Q: What does r2SCAN+rVV10 with HSE06 band edges give for Fm-3m CaTe(100) on Fm-3m PbS(100)?
A: The valence-band edge of CaTe above that of PbS is -0.360 eV and the conduction-band edge of CaTe above that of PbS is 1.22 eV.

Q: What does r2SCAN+rVV10 with HSE06 band edges give for the cubic SrN$_2$O$_6$(111)/hexagonal MoTe$_2$(0001) interface?
A: The valence-band edge of SrN$_2$O$_6$ above that of MoTe$_2$ is -4.67 eV and the conduction-band edge of SrN$_2$O$_6$ above that of MoTe$_2$ is -0.0999 eV.

Task: estimate the r2SCAN+rVV10 with HSE06 band edges result for P-3m1 MgO2H2(0001) on I-42d CuInS2(101).
Answer: valence-band edge of MgO$_2$H$_2$ above that of CuInS$_2$ 0.153 eV and conduction-band edge of MgO$_2$H$_2$ above that of CuInS$_2$ 5.51 eV

Q: What does r2SCAN+rVV10 with HSE06 band edges give for the cubic MgTe$_2$(110)/tetragonal Ga$_2$AsP(100) [zincblende (110)] interface?
A: The valence-band edge of MgTe$_2$ above that of Ga$_2$AsP is -0.292 eV and the conduction-band edge of MgTe$_2$ above that of Ga$_2$AsP is -0.309 eV.